{"formula": "Si(111), with one H on each top Si atom, then modified (added H: 5.2 per nm²)", "case": "recoil ejection of SiH3 from the surface, 3.931 eV center-of-mass recoil of SiH₃ along the outward normal, with its Si atom 0.55 Å below the highest atom and 1 Si-Si bond to the substrate, cell area 1.15 nm², T = 0 K, one trajectory", "xc": "r²SCAN molecular dynamics", "potential energy gain after 10.56 fs [eV]": 0.66, "potential energy gain after 23.3 fs [eV]": 1.57, "potential energy gain after 38.7 fs [eV]": 2.35, "potential energy gain after 58.5 fs [eV]": 3.02, "potential energy gain after 87.1 fs [eV]": 3.43}
{"formula": "initially bare Ru(0001), then modified (added O: 4.0 per nm²)", "case": "recoil ejection of O from the surface, kick along the outward normal to the O atom, which has 3 O-Ru bonds to the surface and is outermost, 0.76 nm² cell at 0 K, one trajectory after a recoil of 6.472 eV", "xc": "r²SCAN molecular dynamics", "potential energy gain after 6.33 fs [eV]": 1.49, "potential energy gain after 14.24 fs [eV]": 3.90, "potential energy gain after 25.95 fs [eV]": 5.30, "potential energy gain after 40.03 fs [eV]": 5.76, "potential energy gain after 64.03 fs [eV]": 5.88}
{"formula": "pristine monoclinic HfO₂(-111)", "case": "one impact of a neutral 25 eV Ar atom, incident along the normal, aimed at a point 0.1 Å from the middle of the widest gap between the top atoms, on a line that passes 0.30 Å from O 2.0 Å below the top and 1.78 Å from Hf 1.5 Å below the top, slab at 0 K, depths below the host's highest atom, negative above it", "xc": "r²SCAN molecular dynamics", "remark": "one trajectory, not a mean", "potential energy gain after 35.3 fs [eV]": 15.48, "potential energy gain after 55.5 fs [eV]": 12.74, "potential energy gain after 68 fs [eV]": 11.82, "potential energy gain after 80.2 fs [eV]": 12.63, "potential energy gain after 102.2 fs [eV]": 11.97, "potential energy gain after 113 fs [eV]": 11.74}
{"formula": "SiO₂ (amorphous, 1.4 free OH/nm²)", "case": "one impact of a neutral 25 eV Ar atom, incident along the normal, on a line that passes 1.52 Å from O 3.6 Å below the top and 1.12 Å from O 6.3 Å below the top, slab at 0 K, depths below the host's highest atom, negative above it", "xc": "r²SCAN molecular dynamics", "remark": "the total energy wasn't well conserved; one trajectory, not a mean; a learned potential made the glass", "potential energy gain after 1.2 fs [eV]": -0.02, "potential energy gain after 7.1 fs [eV]": 0.01, "potential energy gain after 13 fs [eV]": 0.09, "potential energy gain after 19 fs [eV]": 0.22, "potential energy gain after 24.9 fs [eV]": 0.65, "potential energy gain after 31 fs [eV]": 2.41}
{"formula": "clean W(100)", "case": "one impact of a neutral 25 eV He atom, incidence along the surface normal, impact parameter 0.70 Å with respect to first-layer W and 1.57 Å with respect to W at 1.5 Å depth, surface temperature 0 K, depth counted downward from the top host atom", "xc": "r²SCAN molecular dynamics", "remark": "one trajectory, not a mean", "potential energy gain after 10.8 fs [eV]": 4.02, "potential energy gain after 12.8 fs [eV]": 2.87, "potential energy gain after 18.9 fs [eV]": 2.75, "potential energy gain after 25 fs [eV]": 3.11, "potential energy gain after 31.4 fs [eV]": 0.53, "potential energy gain after 37.2 fs [eV]": 0.42}
{"formula": "Cl-terminated Si₀.₅Ge₀.₅(100)-(2×1) (one Cl per dimer atom)", "case": "one impact of a neutral 25 eV Ar atom, incident along the normal, aimed at a point 0.1 Å from the middle of the widest gap between the top atoms, on a line that passes 1.85 Å from Ge 1.2 Å below the top and 0.23 Å from Ge 2.5 Å below the top, slab at 0 K, depths below the host's highest atom, negative above it", "xc": "r²SCAN molecular dynamics", "remark": "one trajectory, not a mean", "potential energy gain after 237.8 fs [eV]": 12.27, "potential energy gain after 279.8 fs [eV]": 10.58, "potential energy gain after 363.8 fs [eV]": 10.37}
{"formula": "clean Pt(111)", "case": "one impact of a neutral 6.8 eV Xe atom, polar angle of incidence 45°, impact parameters of 1.84 Å and 1.91 Å with respect to two first-layer Pt atoms, surface temperature 0 K, depth counted downward from the top host atom", "xc": "r²SCAN molecular dynamics", "remark": "one trajectory, not a mean", "potential energy gain after 1.3 fs [eV]": -0.06, "potential energy gain after 24 fs [eV]": -0.10, "potential energy gain after 44.4 fs [eV]": -0.11, "potential energy gain after 64.9 fs [eV]": 0.02, "potential energy gain after 85.7 fs [eV]": 0.50, "potential energy gain after 108.1 fs [eV]": 1.89}
{"formula": "initially bare Cu(100), then modified (added Cl: 1.0 per nm²)", "case": "recoil ejection of Cl from the surface, kick along the outward normal to the Cl atom, which has 4 Cl-Cu bonds to the surface and is outermost, 1.01 nm² cell at 0 K, one trajectory after a recoil of 3.771 eV", "xc": "r²SCAN molecular dynamics", "remark": "the fragment may still share charge with the slab where its flight was stopped", "potential energy gain after 13.21 fs [eV]": 0.52, "potential energy gain after 24.46 fs [eV]": 1.20, "potential energy gain after 40.16 fs [eV]": 1.95, "potential energy gain after 55.75 fs [eV]": 2.41, "potential energy gain after 77.96 fs [eV]": 2.77}
{"formula": "rearranged form of amorphous Si3N4 with NH2 and NH", "case": "recoil ejection of H from the surface, kick along the outward normal to the H atom, which has 1 H-N bond to the surface and is outermost, 1.16 nm² cell at 0 K, one trajectory after a recoil of 5.724 eV", "xc": "r²SCAN molecular dynamics", "remark": "a learned potential made the glass", "potential energy gain after 1.74 fs [eV]": 1.98, "potential energy gain after 4.16 fs [eV]": 4.21, "potential energy gain after 8.98 fs [eV]": 5.04, "potential energy gain after 16.58 fs [eV]": 5.11, "potential energy gain after 24.5 fs [eV]": 5.08}
{"formula": "Ge(100)-(2×1), with one SH and one H on each dimer, and every SH on the same side of the row", "case": "recoil ejection of SH from the surface, individual trajectory after a 3.325 eV surface-normal kick toward the vacuum on SH as a whole, linked to the slab by 1 S–Ge bond, its S located 0.23 Å below the uppermost atom, 1.28 nm² cell at 0 K", "xc": "r²SCAN molecular dynamics", "potential energy gain after 13.09 fs [eV]": 0.74, "potential energy gain after 26.08 fs [eV]": 1.53, "potential energy gain after 45.88 fs [eV]": 2.28, "potential energy gain after 70.08 fs [eV]": 2.67, "potential energy gain after 103.08 fs [eV]": 2.89}
{"formula": "fluorinated MgO(111), with 13.1 bridging F per nm²", "case": "recoil ejection of F from the surface, kick along the outward normal to the F atom, which has 3 F-Mg bonds to the surface and is outermost, 0.91 nm² cell at 0 K, one trajectory after a recoil of 9.176 eV", "xc": "r²SCAN molecular dynamics", "remark": "the fragment may still share charge with the slab where its flight was stopped", "potential energy gain after 5.68 fs [eV]": 1.00, "potential energy gain after 11.91 fs [eV]": 2.81, "potential energy gain after 17.83 fs [eV]": 4.20, "potential energy gain after 26.1 fs [eV]": 5.55, "potential energy gain after 35.95 fs [eV]": 6.61, "potential energy gain after 45.47 fs [eV]": 7.06}
{"formula": "(0001) facet of a graphite crystal", "case": "one impact of a neutral 14 eV Ar atom, polar angle of incidence 45°, impact parameters of 1.26 Å and 0.43 Å with respect to two first-layer C atoms, surface temperature 0 K, depth counted downward from the top host atom", "xc": "r²SCAN molecular dynamics", "remark": "one trajectory, not a mean", "potential energy gain after 148.1 fs [eV]": 3.44}